Formula & Case & Theory & Remark & Result \\
\hline
pristine Si(001)(2×1) & band of the Si-H stretch of SiH bonded to two Cl and Ge (one mode per cell) at the reacting site after the step SiH2Cl2(g) → SiHCl2* + H* (at the two atoms of one dimer (bare Si and bare Ge)), supercell cross-section 2.4 nm² & rev-vdW-DF2 & the product may have lower forms & mean length of the stretching bonds 1.494 Å \\
hydroxylated (101) face of α-cristobalite SiO$_{2}$ with 4.9 OH nm⁻² present as single silanols & band of the Si-O stretch of OH bonded to Hf and Si (mixed with the motion of the slab's own bonds; one mode per cell) at the reacting site after the step O-HfCl3* + H2O → O-HfCl2(OH)* + HCl (earlier: HfCl4 binds at O-H and loses Cl as HCl), supercell cross-section 1.6 nm² & r2SCAN+rVV10 & the product may have lower forms & mean length of the stretching bonds 1.676 Å; Cartesian force constant between the bond's two atoms (along the bond) 18.8 eV/Å²; share of the named motion in the band 44 % \\